Simulation summary

At the r2SCAN meta-GGA level, Al-doped Si₃Ge (P-4m2, 1.56% of Ge sites substituted, 1.9×10²⁰ cm⁻³) (chemically ordered alloy, ordered neutral dopants, lattice constants fixed at pristine r2SCAN values, dopant site symmetry -42m) (remark: not checked against measurements) shows a mean Al nearest-neighbour bond length of 2.417 angstrom, an off-site displacement of the aluminum atom of 0.00 angstrom and a ⟨d_NN⟩ of the replaced atom in the pure host of 2.396 angstrom.
At the r2SCAN meta-GGA level, bulk ZnO (P63mc) in which aluminum occupies 2.78% of the zinc positions (impurity density 1.2×10²¹ cm⁻³) (periodic dopant array, charge state q = 0, cell fixed to the undoped r2SCAN lattice, local symmetry 3m) (remark: not checked against measurements) shows a mean Al nearest-neighbour bond length of 1.791 angstrom, an off-site displacement of the aluminum atom of 0.01 angstrom and a ⟨d_NN⟩ of the replaced atom in the pure host of 1.973 angstrom.
At the r2SCAN meta-GGA level, monoclinic Ga₂O₃ (β phase, C2/m) with a substitutional Al density of 6.3×10²⁰/cm³ (1.67% of the Ga lattice sites) (periodic array of neutral dopants, site beside 6 O, at the undoped r2SCAN lattice, site symmetry m) (remark: not checked against measurements; another form is close in energy, and other methods may prefer it) shows a mean Al nearest-neighbour bond length of 1.932 angstrom, a minimum nearest-neighbour distance of Al of 1.877 angstrom, a maximum nearest-neighbour distance of Al of 2.000 angstrom, an off-site displacement of the aluminum atom of 0.02 angstrom, a ⟨d_NN⟩ of the replaced atom in the pure host of 1.998 angstrom and a ⟨Δa/a⟩ expected on full cell relaxation of -0.077 %.
At the r2SCAN meta-GGA level, monoclinic Ga₂O₃ (β phase, C2/m) with a substitutional Al density of 9.5×10²⁰/cm³ (2.5% of the Ga lattice sites) (periodic array of neutral dopants, site beside 6 O, at the undoped r2SCAN lattice, site symmetry m) (remark: not checked against measurements; another form is close in energy, and other methods may prefer it) shows a mean Al nearest-neighbour bond length of 1.933 angstrom, a minimum nearest-neighbour distance of Al of 1.879 angstrom, a maximum nearest-neighbour distance of Al of 2.001 angstrom, an off-site displacement of the aluminum atom of 0.03 angstrom, a ⟨d_NN⟩ of the replaced atom in the pure host of 1.998 angstrom and a ⟨Δa/a⟩ expected on full cell relaxation of -0.115 %.